With PET-MAD-S 1.6 (machine-learned potential), we obtain for indium phosphide ((110)-plane biaxial strain: +1.2%) a strain energy E<sub>s</sub> of 2.831 meV atom⁻¹ and a ⟨σ<sub>∥</sub>⟩ (tension positive) of 1.459 GPa.